1. anatase TiO₂, Al at the Ti position, charge +1, spin 1, about Cs symmetry, nucleus: O with 3 Ti at 1.92 to 2.00 Å, 2.78 Å from the atom with the most spin, mean of 2 alike: r²SCAN on HSE06 geometries (remark: a lower, rearranged state exists; in a test radical the isotropic part was over 25% off the all-electron value) isotropic part of the ¹⁷O hyperfine tensor -4.36 MHz, ¹⁷O dipolar hyperfine coupling T (A∥ = a_iso + 2T) -3.44 MHz
2. anatase TiO2 with 2 Nd for Ti and 1 O vacancy in 16 formula units, lowest arrangement found, stress-free, space group P1, the ideal anatase cell's axes a ≤ b: LDA (remark: the same calculation in r2SCAN+rVV10 missed its lab check; the cell is polar, so this may be a frozen ferroelectric's response) frequency of the soft mode polarized along a 263 cm-1, ω_soft (E ∥ b) 33 cm-1, soft-mode frequency along the c axis 349 cm-1, a-axis soft-mode contribution normalized to the a-axis ionic dielectric constant 0.16, Δε_soft/ε_ion along b 0.58, soft-mode dielectric strength normalised to the sum over all polar phonons (E ∥ c) 0.07
3. the gas-phase reaction [InMe2(SH)]2 → 2 InMe2(SH): a collision-limit estimate on ωB97M(2)//PBE0-D3(BJ) (remark: not checked against measurements) upper limit of log10 k∞ (k∞ in s⁻¹) at 200 °C 4.7, upper limit of log10 k∞ (k∞ in s⁻¹) at 300 °C 7.5, upper limit of log10 k∞ (k∞ in s⁻¹) at 400 °C 9.4
4. monoclinic HfO2(010) between W(110) electrodes, Hf atom (bonded to 6 O at 1.99 to 2.31 Å; 3.1 Å into the monoclinic HfO2(010) from the electrode's outer plane) in a stack: LAK ΔSCF on r²SCAN geometries (remark: atoms' shifts narrowly missed their lab check; one small model of the interface; a final state screened by an electron from the metal, up to 1 eV under the poorly screened one; the oxide's binding energies are probably too high) Hf 4f binding-energy shift from gaseous HfF₄ (Fermi-level reference for the solid, vacuum-level reference for the gas) -8.73 eV